Calculated properties

Si(100)-(2×1) surface made up of H–Si–Si–OH dimers with all OH groups on one side of the row, band of the symmetric Si-C stretch of CH3 bonded to Si (mixed with the symmetric Si-O stretch of O bonded to two Si; rock of CH3 bonded to Si; one mode per cell) at the reacting site after the step O-H* + SiMe3(NMe2) → O-SiMe3* + HNMe2, 1.2 nm² cell / r2SCAN+rVV10 (remark: the product may have lower forms) / mean length of the stretching bonds 1.860 Å / Cartesian force constant between the bond's two atoms (along the bond) 15.3 eV/Å² / share of the named motion in the band 47 %
amorphous SiO₂ with 4.1 OH/nm², band of the O-H stretch of weakly hydrogen-bonded OH bonded to Si (one mode per cell), 1.5 nm² cell / PBEsol (remark: one small patch, and a learned potential made the glass) / mean length of the stretching bonds 0.978 Å